PET-MAD-S 1.6 (machine-learned potential) run on Ag2ZrWO6 in R-3 finished: incompressibility = 168 GPa
PET-MAD-S 1.6 (machine-learned potential) run on gallium antimonide, lattice fixed to that of InSb finished: incompressibility = 24 GPa; vs experiment: unstrained GaSb (zincblende, F-43m): bulk modulus = 56.3 GPa
SevenNet-l3i5 (machine-learned potential) run on Ti4CP in I-4m2, No. 119 finished: incompressibility = 94 GPa
MACE-MPA-0 (machine-learned potential) run on ordered Pt2Ge0.5Si0.5 in C2/m, No. 12 (remark: doubtful) finished: incompressibility = 183 GPa